Simulation summary

According to GGA-PBEsol, hafnium on the scandium site in AuPdSc$_{2}$ (#123) (sublattice concentration 1/16) has a substitution energy of 0.65 eV.

According to r²SCAN, Mn2FePtPd8 (Cm) has an energy of formation of -0.33 eV per atom.

According to v2-sregTM, a thin film exposing the (10$\bar{1}$1) face of ZrB$_{2}$ (zirconium diboride) (~13 Å thick, outermost Zr replaced by Ti) has a density of states within about 0.2 eV of the Fermi level of 0.236 states/eV per atom.

At the optPBE-vdW level, gallium on the germanium site (next to 6 Hf and 3 Pd) in GeHfPd (#157) (sublattice concentration 1/9) shows a density of states within about 0.4 eV of the Fermi level of 0.468 states/eV per atom.

At the optB88-vdW level, a neutral fluorine interstitial in F$_{6}$MgV (#148) (32-atom supercell) shows a density of states within about 0.4 eV of the Fermi level of 0.436 states/eV per atom, a spin polarisation near the Fermi level of 94.18 %, a net spin moment of the cell of 2.99 μB and a largest spin moment on one atom of 0.851 μB.

At the r²SCAN level, neutral aluminum on the carbon site (site 1 of 2) in Al$_{2}$C$_{4}$W$_{3}$Zr$_{3}$ (#164) (48-atom simulation cell, with respect to the elemental phases) shows a defect formation energy of 5.31 eV.

At the HISS level, the (311) surface plane of Pd$_{2}$Si (palladium silicide) (#225) (slab thickness = 11.9 Å) shows a density of states within about 0.2 eV of the Fermi level of 0.243 states/eV per atom.

At the r²SCAN level, CsBrF (I4/mmm) shows a shear modulus (Hill average) of 7.90 GPa, a Young's modulus (Hill average) of 20.98 GPa, an elastic constant C11 of 26.78 GPa, an elastic constant C12 of 14.61 GPa, an elastic constant C13 of 12.66 GPa and an elastic constant C33 of 56.02 GPa.

According to r²SCAN, the (10$\bar{1}$0) surface plane of Ba$_{2}$PdSn$_{6}$ (#164) (slab thickness = 11.9 Å) (remark: doubtful) has a density of states within about 0.2 eV of the Fermi level of 0.298 states/eV per atom.

According to HSE06, Hf$_{2}$N$_{4}$NbV (#8) (remark: doubtful: it includes the strain energy of another functional's geometry) has an energy of formation of -1.46 eV per atom.

At the WC level, tungsten on the scandium site in 2H-CuO$_{2}$Sc (#194) (sublattice concentration 1/8) (remark: doubtful: it includes the strain energy of another functional's geometry) shows a substitution energy of 6.89 eV.

At the HSE06 level, the (10$\bar{1}$0) surface plane of AlGdNi (#189) (slab thickness = 17.7 Å) (remark: doubtful: it includes the strain energy of another functional's geometry) shows a surface energy of 1.45 J/m².

According to rVV10, a neutral copper interstitial defect in GeI$_{6}$Mn$_{2}$ (#162) (27-atom simulation cell, with respect to the elemental phases) (remark: not the ground state) has a defect formation energy of 1.65 eV.

At the SG4 level, the (010) surface of Rh2B (Pnma) (5.7 Å film) shows a work function of 4.86 eV.

At the r²SCAN level, a neutral Al vacancy (site 1 of 4) in ScAl2N3 (P3m1) (48-atom cell, from the pure elements) (remark: doubtful) shows a defect formation energy of 9.22 eV.

According to TM, the (100) surface plane of As$_{2}$Te$_{2}$TiZr (#44) (slab thickness = 5.4 Å) has a work function of 4.08 eV.

At the LDA level, the (010) surface of SnSi8C (Cm) (7.4 Å film) (remark: doubtful: it includes the strain energy of another functional's geometry) shows a surface energy of 1.33 J/m².

At the HSE06 level, rhodium on the tantalum site in D022 Pd$_{3}$Ta (sublattice concentration 1/9) shows a density of states within about 0.4 eV of the Fermi level of 0.328 states/eV per atom.

According to HSE06, germanium on the silicon site in La$_{2}$RhSi$_{3}$ (#191) (sublattice concentration 1/12) has a substitution energy of 0.06 eV.

According to PET-OMat-S (machine-learned potential), AuCu$_{2}$S$_{4}$Sb (#42) has a volume of 21.2 Å³ per atom.

According to SevenNet-0 (machine-learned potential), iron on the vanadium site in a sheet of PdTe$_{4}$V (sublattice concentration 1/6) has a substitution energy of 0.64 eV.

At the r²SCAN+D3(BJ) level, the (100) surface plane of As$_{3}$BGa$_{2}$ (#119) (slab thickness = 7.5 Å) shows a calculated band gap of 0.28 eV.

At the r²SCAN level, neutral tantalum on the niobium site in C$_{6}$NbTa$_{4}$Ti (#156) (48-atom simulation cell, with respect to the elemental phases) shows a defect formation energy of -0.15 eV.

According to MS-PBEl, a neutral tellurium vacancy (4-fold site) in BaMo$_{6}$Te$_{8}$ (#148) (30-atom simulation cell, with respect to the elemental phases) (remark: doubtful: it includes the strain energy of another functional's geometry) has a defect formation energy of 2.71 eV.